CsCaP [P4/nmm, no. 129], (001) in-plane biaxial strain of -0.5% / PBEsol / wavenumber of the lowest-lying optical phonon at the Brillouin zone centre (negative if imaginary): 49.92 cm-1 / average high-frequency dielectric constant: 6.034 / long-wavelength index of refraction (isotropic average): 2.457 / birefringence n∥ − n⊥ relative to the optic axis: -0.004
Sc3In2Ga [P4/mmm, no. 123] / TM / calculated bandgap energy: 0.00 eV
Al2TeSe [C2, no. 5] / LDA / E_f: -0.36 eV per atom
Cu3GeN [Pm-3m, no. 221] / PET-OMat-S (machine-learned potential) / VRH shear modulus G: 22.94 GPa / isotropic Young's modulus in the Voigt–Reuss–Hill (VRH) scheme: 64.82 GPa / elastic stiffness constant C11: 162.5 GPa / elastic stiffness constant C12: 104.4 GPa / elastic stiffness constant C44: 19.58 GPa / νH: 0.413